Calculated properties

CdSn0.25Ge0.75As2 (space group I-42d), random alloy | r2SCAN+rVV10 | cell volume per atom 25.7 Å³/atom
GeTeSe (Se fraction 0.133) (space group R3m), statistically disordered mixed crystal | r2SCAN+rVV10 | cell volume per atom 26.7 Å³/atom